Calculated properties

4H-silicon carbide, Si-site Pd, polytype 4H, Si h-site, defect charge -1, spin 2S = 3, no carrier-phonon scattering, N_def = 1×10²⁰ cm⁻³, orientational average; r2SCAN + T-matrix and Boltzmann transport (remark: this method missed its lab check on dopants that give free carriers; the defect's scattering is probably a little low; leaves out scattering by the defect's spin or reorientation); LTC at 300 K with the defect modelled solely by changes in interatomic force constants: 260 W/m-K
wurtzite AlN (P63mc), Li on Al's site, neutral, 2 unpaired electrons, 1e20 defects/cm³, averaged over directions; PBEsol (partly with r2SCAN force constants) + T-matrix and Boltzmann transport (remark: the same calculation in r2SCAN missed its lab check; leaves out scattering by the defect's spin or reorientation; the change in the bonds probably reaches beyond the atoms calculated; rough, as its electronic state depends on the k-points; sensitive to a small gap between the defect's levels); κph at 300 K for a 20 nm phonon-boundary scattering length: 25.5 W/m-K; κph at 300 K for a 100 nm phonon-boundary scattering length: 49.2 W/m-K; κph at 300 K for a 1000 nm phonon-boundary scattering length: 81.2 W/m-K